DFT results

1. Nb2Pt (#140), using the Nb2Co cell parameters: r2SCAN+rVV10 density of states within about 0.2 eV of the Fermi energy 0.872 states/eV per atom